With AM05, we obtain for hexagonal Co₃Ti₃Si₂Ge [P6̄] a formation energy from the elements of -0.82 eV atom⁻¹.
With DFT (PBE), we obtain for MnCoSn2O6 [R3] (remark: not the ground state; doubtful: it includes the strain energy of another functional's geometry) a formation energy from the elements of -1.28 eV atom⁻¹.
Calculations on CoPAs2Cl2 [C2] with rev-vdW-DF2 yield a formation energy from the elements of -0.21 eV atom⁻¹.
With DFT (PBEsol), we obtain for orthorhombic Al₂Cu₂Rh₃Ni [Fmm2] a formation energy from the elements of -0.30 eV atom⁻¹.